| formula | space group | functional | result |
|---|---|---|---|
| Mg<sub>3</sub>ZrNi<sub>8</sub> | P3m1, No. 156 | r²SCAN | average Bader charge of Mg 1.58 e; average Bader charge of Zr 1.48 e; average Bader charge of Ni -0.78 e |
| CeCuS<sub>2</sub> | P2<sub>1</sub>/c, No. 14 | r²SCAN | average Bader charge of Ce 1.85 e; average Bader charge of Cu 0.45 e; average Bader charge of S -1.15 e |